First-principles data

InGaSbP (R3m); PET-MAD-S 1.6 (machine-learned potential) (remark: doubtful: the cell and its end members may not have kept one structure); energy of mixing from InGaP2 and InGaSb2 in the R3m structure 136.0 meV/atom